Simulation summary

Compound  Space group  System  Functional  Remark  Result
YAuSn  P63mc  r2SCAN structure  DFT-HSE06  -  product ρλ of resistivity and mean free path (constant mean free path, along a) 98.7 ×10⁻¹⁶ Ω m²; product ρλ of resistivity and mean free path (constant mean free path, along c) 205 ×10⁻¹⁶ Ω m²; product ρλ of resistivity and mean free path (constant mean free path, from the conductivity's mean over directions) 119 ×10⁻¹⁶ Ω m²
BaTl4  C2/m  r2SCAN structure, axes b < c < a  DFT-HSE06  -  product ρλ of resistivity and mean free path (constant mean free path, from the conductivity's mean over directions) 27.0 ×10⁻¹⁶ Ω m²
Na3Cu4S4  Pbam  r2SCAN structure, axes c < a < b  DFT-r2SCAN  -  product ρλ of resistivity and mean free path (constant mean free path, along a) 1020 ×10⁻¹⁶ Ω m²; product ρλ of resistivity and mean free path (constant mean free path, along b) 1090 ×10⁻¹⁶ Ω m²; product ρλ of resistivity and mean free path (constant mean free path, along c) 14.3 ×10⁻¹⁶ Ω m²; product ρλ of resistivity and mean free path (constant mean free path, from the conductivity's mean over directions) 41.8 ×10⁻¹⁶ Ω m²
Pt3Si  Pnma  r2SCAN structure, axes c < a < b  r2SCAN + spin-orbit coupling  -  product ρλ of resistivity and mean free path (constant mean free path, along a) 48.8 ×10⁻¹⁶ Ω m²; product ρλ of resistivity and mean free path (constant mean free path, along b) 29.9 ×10⁻¹⁶ Ω m²; product ρλ of resistivity and mean free path (constant mean free path, along c) 37.6 ×10⁻¹⁶ Ω m²; product ρλ of resistivity and mean free path (constant mean free path, from the conductivity's mean over directions) 37.2 ×10⁻¹⁶ Ω m²
NaCl-type ZrP  -  -  DFT-PBEsol  not checked against measurements  product ρλ of resistivity and mean free path (constant mean free path) 9.44 ×10⁻¹⁶ Ω m²
Nb5Ni4P4  I4/m  r2SCAN structure  DFT-r2SCAN  -  product ρλ of resistivity and mean free path (constant mean free path, along a) 25.0 ×10⁻¹⁶ Ω m²; product ρλ of resistivity and mean free path (constant mean free path, along c) 20.8 ×10⁻¹⁶ Ω m²; product ρλ of resistivity and mean free path (constant mean free path, from the conductivity's mean over directions) 23.4 ×10⁻¹⁶ Ω m²
YPd2In  Fm-3m  r2SCAN structure  LAK  the lattice has imaginary phonons at 295 K in one or more functionals  product ρλ of resistivity and mean free path (constant mean free path) 10.5 ×10⁻¹⁶ Ω m²
Zr2Ni7  C2/m  r2SCAN structure, axes a < c < b  DFT-r2SCAN  -  product ρλ of resistivity and mean free path (constant mean free path, from the conductivity's mean over directions) 13.1 ×10⁻¹⁶ Ω m²
L11 PtCu  -  -  r2SCAN + spin-orbit coupling  not checked against measurements  product ρλ of resistivity and mean free path (constant mean free path, along a) 7.19 ×10⁻¹⁶ Ω m²; product ρλ of resistivity and mean free path (constant mean free path, along c) 17.4 ×10⁻¹⁶ Ω m²; product ρλ of resistivity and mean free path (constant mean free path, averaged over directions) 8.94 ×10⁻¹⁶ Ω m²
ScRu2  P63/mmc  -  LAK  not checked against measurements  product ρλ of resistivity and mean free path (constant mean free path, along a) 14.1 ×10⁻¹⁶ Ω m²; product ρλ of resistivity and mean free path (constant mean free path, along c) 6.67 ×10⁻¹⁶ Ω m²; product ρλ of resistivity and mean free path (constant mean free path, averaged over directions) 10.3 ×10⁻¹⁶ Ω m²
B2 PdAl  Pm-3m  -  DFT-PBEsol  not checked against measurements  product ρλ of resistivity and mean free path (constant mean free path) 8.02 ×10⁻¹⁶ Ω m²
beta-NiAs2  -  r2SCAN structure, axes c < a < b  r2SCAN + spin-orbit coupling  -  product ρλ of resistivity and mean free path (constant mean free path, along a) 18.7 ×10⁻¹⁶ Ω m²; product ρλ of resistivity and mean free path (constant mean free path, along b) 18.1 ×10⁻¹⁶ Ω m²; product ρλ of resistivity and mean free path (constant mean free path, along c) 14.5 ×10⁻¹⁶ Ω m²; product ρλ of resistivity and mean free path (constant mean free path, from the conductivity's mean over directions) 16.9 ×10⁻¹⁶ Ω m²
LiNi2Si  Fm-3m  -  DFT-r2SCAN  not checked against measurements  product ρλ of resistivity and mean free path (constant mean free path) 6.31 ×10⁻¹⁶ Ω m²
Cu3Au-type PtCu3  -  -  r2SCAN (VASP)  not checked against measurements  product ρλ of resistivity and mean free path (constant mean free path) 8.54 ×10⁻¹⁶ Ω m²
TlBi2  P6/mmm  r2SCAN structure  LAK  without dispersion, so weakly bound layers or chains may lie too far apart; the lattice has imaginary phonons at 295 K in one or more functionals  product ρλ of resistivity and mean free path (constant mean free path, along a) 12.1 ×10⁻¹⁶ Ω m²; product ρλ of resistivity and mean free path (constant mean free path, along c) 8.48 ×10⁻¹⁶ Ω m²; product ρλ of resistivity and mean free path (constant mean free path, from the conductivity's mean over directions) 10.6 ×10⁻¹⁶ Ω m²
ZrGeTe  P4/nmm  r2SCAN structure  r2SCAN + spin-orbit coupling  -  product ρλ of resistivity and mean free path (constant mean free path, along a) 22.8 ×10⁻¹⁶ Ω m²; product ρλ of resistivity and mean free path (constant mean free path, along c) 174 ×10⁻¹⁶ Ω m²; product ρλ of resistivity and mean free path (constant mean free path, from the conductivity's mean over directions) 32.0 ×10⁻¹⁶ Ω m²
Ti2Ni2In  P42/mnm  r2SCAN structure  DFT-PBEsol  -  product ρλ of resistivity and mean free path (constant mean free path, along a) 25.6 ×10⁻¹⁶ Ω m²; product ρλ of resistivity and mean free path (constant mean free path, along c) 9.13 ×10⁻¹⁶ Ω m²; product ρλ of resistivity and mean free path (constant mean free path, from the conductivity's mean over directions) 16.0 ×10⁻¹⁶ Ω m²
LaRh2Si2  I4/mmm  r2SCAN structure  LAK  -  product ρλ of resistivity and mean free path (constant mean free path, along a) 20.6 ×10⁻¹⁶ Ω m²; product ρλ of resistivity and mean free path (constant mean free path, along c) 11.3 ×10⁻¹⁶ Ω m²; product ρλ of resistivity and mean free path (constant mean free path, from the conductivity's mean over directions) 16.2 ×10⁻¹⁶ Ω m²
CaNiGe  P4/nmm  r2SCAN structure  DFT-HSE06  -  product ρλ of resistivity and mean free path (constant mean free path, along a) 9.20 ×10⁻¹⁶ Ω m²; product ρλ of resistivity and mean free path (constant mean free path, along c) 27.7 ×10⁻¹⁶ Ω m²; product ρλ of resistivity and mean free path (constant mean free path, from the conductivity's mean over directions) 11.8 ×10⁻¹⁶ Ω m²
PtSbSe  P213  r2SCAN structure  LAK  -  product ρλ of resistivity and mean free path (constant mean free path) 22.7 ×10⁻¹⁶ Ω m²
LaRu3Si2  P6/mmm  r2SCAN structure  r2SCAN + spin-orbit coupling  -  product ρλ of resistivity and mean free path (constant mean free path, along a) 52.9 ×10⁻¹⁶ Ω m²; product ρλ of resistivity and mean free path (constant mean free path, along c) 20.4 ×10⁻¹⁶ Ω m²; product ρλ of resistivity and mean free path (constant mean free path, from the conductivity's mean over directions) 34.6 ×10⁻¹⁶ Ω m²
Ca2Pd3Ge  R-3m  r2SCAN structure  DFT-r2SCAN  -  product ρλ of resistivity and mean free path (constant mean free path, along a) 27.3 ×10⁻¹⁶ Ω m²; product ρλ of resistivity and mean free path (constant mean free path, along c) 13.8 ×10⁻¹⁶ Ω m²; product ρλ of resistivity and mean free path (constant mean free path, from the conductivity's mean over directions) 20.6 ×10⁻¹⁶ Ω m²
Au2Be  I4/mmm  r2SCAN structure  DFT-r2SCAN  -  product ρλ of resistivity and mean free path (constant mean free path, along a) 8.69 ×10⁻¹⁶ Ω m²; product ρλ of resistivity and mean free path (constant mean free path, along c) 8.64 ×10⁻¹⁶ Ω m²; product ρλ of resistivity and mean free path (constant mean free path, from the conductivity's mean over directions) 8.67 ×10⁻¹⁶ Ω m²
B19 MoIr  Pmma  -  r2SCAN + spin-orbit coupling  not checked against measurements; the phonons aren't converged  product ρλ of resistivity and mean free path (constant mean free path, along a) 7.47 ×10⁻¹⁶ Ω m²; product ρλ of resistivity and mean free path (constant mean free path, along b) 6.31 ×10⁻¹⁶ Ω m²; product ρλ of resistivity and mean free path (constant mean free path, along c) 8.62 ×10⁻¹⁶ Ω m²; product ρλ of resistivity and mean free path (constant mean free path, averaged over directions) 7.35 ×10⁻¹⁶ Ω m²